Calculated properties

Cu(P(CH₃)₃)(acac)/(CH₃)₂NNH₂ thermal ALD of Cu on Cu(111), doses: 10 Pa for 2 s then 100 Pa for 10 s, with 5 s purges, acac: acetylacetonate / a mean-field microkinetic model on r2SCAN+rVV10//rev-vdW-DF2 (worse than guessing on published processes) (remark: this model missed its lab check; the model has no sink for the precursor's carbon, so any that stays limits growth; saturation is unsure, as dense layers rebuild the surface; self-limited growth, with solid C favoured; growth that counts as self-limited may still rise with the dose) / net GPC (Cu, 400 °C): 1.7 atoms/nm²